DFT results

At the HSE06-D3(BJ)//r2SCAN+rVV10 level, the reaction [CHO2]* + MoCl5 → Cl* + [CHO2]MoCl4 at a full inhibitor layer of HCOOH (bound by HCOOH + OH* → CHO2* + H2O; 4.1 per nm²), less one molecule per cell, on amorphous SiO2 with 4.1 OH/nm² (supercell area of 1.45 nm²) (remark: not checked against measurements; a higher saddle may lie on the way; an unconfirmed saddle; one patch of a glass that a learned potential made; the slab has a lower form) shows a transition-state energy referenced to the reactants at infinite separation of 0.23 eV and a surface reaction barrier starting from the adsorbed state of 1.24 eV.